{"formula": "Pb2Pt2K", "sg": "C2/m", "xc": "r2SCAN", "width of hyperbolic range [eV]": 0.00, "mean interband ε2 from 800 to 2500 nm": 31}
{"formula": "SnPtSb", "sg": "P2/m", "xc": "r2SCAN", "shear modulus [GPa]": 35.8, "Young's modulus [GPa]": 96.0, "Poisson ratio": 0.34, "density [g/cm³]": 10.2, "hydrostatic bulk modulus [GPa]": 98.6, "universal anisotropy index": 1.4}
{"formula": "Na3AmF8", "sg": "I4/mmm", "xc": "r2SCAN", "bulk over shear modulus": 2.09, "longitudinal sound speed [km/s]": 4.07, "transverse sound speed [km/s]": 2.20, "mean sound speed [km/s]": 2.46, "Debye temperature [K]": 312, "minimum lattice thermal conductivity [W/(m K)]": 0.86}
{"formula": "Sr2NiPaO6", "sg": "C2/m", "xc": "r2SCAN+U", "formation energy [eV per atom]": -2.95}
{"formula": "NpLiI6", "sg": "P-31m", "xc": "r2SCAN+rVV10", "largest spin moment within a sphere [μB]": 2.83}
{"formula": "ZnInF5·7H2O", "sg": "P-1", "xc": "r2SCAN+rVV10", "electron mass (at 25° from [111]) [m_e]": 0.56, "electron mass (at 7° from [1−1−1]) [m_e]": 0.57, "electron mass (at 9° from [01−1]) [m_e]": 0.60}
{"formula": "Zr2AlSi3", "sg": "Amm2", "xc": "r2SCAN", "states at the Fermi level [per eV per atom]": 0.25}
{"formula": "Co2Ca2Ge2N", "sg": "C2/m", "xc": "r2SCAN", "remark": "metallic, and in good metals electrons carry most of the heat", "bulk over shear modulus": 1.58, "longitudinal sound speed [km/s]": 5.42, "transverse sound speed [km/s]": 3.18, "mean sound speed [km/s]": 3.52, "Debye temperature [K]": 413, "minimum lattice thermal conductivity [W/(m K)]": 1.0}
{"formula": "In5KS8", "sg": "C2/m", "xc": "r2SCAN shifted to the HSE06 gap", "refractive index at 589 nm (at 48° from c)": 2.65, "refractive index at 589 nm (along b)": 2.66, "refractive index at 589 nm (at 35° from a)": 2.72}
{"formula": "PuNaCsCl6", "sg": "P-31c", "xc": "r2SCAN+rVV10", "electron density of states mass [m_e]": 15, "effective density of conduction states at 300 K [per cm³]": 1.4e+21, "distance to the next conduction band of its spin [eV]": 0.00, "distance to the conduction bottom of the other spin [eV]": 1.03, "hole mass [m_e]": 13, "hole density of states mass [m_e]": 6.2}
{"formula": "Pd2Ba6P", "sg": "Pnnm", "xc": "r2SCAN", "formation energy [eV per atom]": -0.59}
{"formula": "ZrMn4Ag3O12", "sg": "Im-3", "xc": "r2SCAN+U", "reflectance (450 nm) [%]": 30, "reflectance (550 nm) [%]": 31, "reflectance (633 nm) [%]": 29, "reflectance (650 nm) [%]": 28}
{"formula": "Ba3Rh2ZrO9", "sg": "P63/mmc", "xc": "r2SCAN", "resistivity times mean free path along worst axis [×10⁻¹⁶ Ω m²]": 192, "spin polarisation of current [%]": -100}
{"formula": "CuBa", "sg": "R-3m", "xc": "r2SCAN+rVV10", "unscreened plasma energy of free electrons [eV]": 2.91, "least unscreened plasma energy over polarisations [eV]": 2.71, "lowest plasmon [eV]": 5.79, "plasmonic quality −ε1/ε2 at 633 nm": 1.2, "sunlight absorbed by an opaque piece [%]": 41, "daylight through a 10 nm film [%]": 51}
{"formula": "Ga3Ir2Ba4", "sg": "C2/m", "xc": "r2SCAN", "net spin moment (with spin-orbit coupling) [μB per formula unit]": 0.58}
{"formula": "C12H16N2O5S", "sg": "P-1", "xc": "r2SCAN+rVV10", "electron density of states mass [m_e]": 5.5, "effective density of conduction states at 300 K [per cm³]": 3.2e+20, "distance to the next conduction band [eV]": 0.09, "hole mass [m_e]": 11, "hole density of states mass [m_e]": 10, "effective density of valence states at 300 K [per cm³]": 8.4e+20}